Calculated properties

crystal; system; method; remark; activation energy Ea referenced to the adsorbed state [eV]
clean Ru(0001); reaction HfCpCl3 → Hf(C5H5)Cl2* + Cl* (HfCpCl3 = trichloro(cyclopentadienyl)hafnium), 1.01 nm² periodic slab model; rev-vdW-DF2//r²SCAN+rVV10; "r2SCAN+rVV10 missed its lab check on barriers; the adsorbed molecule has a nearly broken bond"; 0.66